Within r2SCAN+rVV10, PaNSe (P4/nmm) is found to have a formation energy from the elements of -2.1 eV/atom.